{"compound": "orthorhombic Ti₃Pt₅", "space_group": "Ibam", "method": "DFT-r2SCAN", "net magnetic moment μ [μ_B/atom]": 0.00}
{"compound": "trigonal CsHf₂N₃", "space_group": "P3̄m1", "method": "r2SCAN+rVV10", "net magnetic moment μ [μ_B/atom]": 0.00}
{"compound": "orthorhombic rubidium cadmium tribromide", "space_group": "Pnma", "method": "r2SCAN+rVV10", "net magnetic moment μ [μ_B/atom]": 0.00}
{"compound": "TlAsF6", "space_group": "R-3", "method": "DFT-r2SCAN", "net magnetic moment μ [μ_B/atom]": 0.00}
{"compound": "CsPt2Cd", "space_group": "P63/mmc", "method": "DFT-PBE", "net magnetic moment μ [μ_B/atom]": 0.00}
{"compound": "alpha-Al2O3", "space_group": "R-3c", "method": "DFT-r2SCAN", "net magnetic moment μ [μ_B/atom]": 0.00}
{"compound": "rhombohedral MgGeBr₄", "space_group": "R3̄m", "method": "rev-vdW-DF2", "net magnetic moment μ [μ_B/atom]": 0.00}
{"compound": "delafossite SmCuO₂", "method": "DFT-r2SCAN", "remark": "4f moments left out", "net magnetic moment μ [μ_B/atom]": 0.00}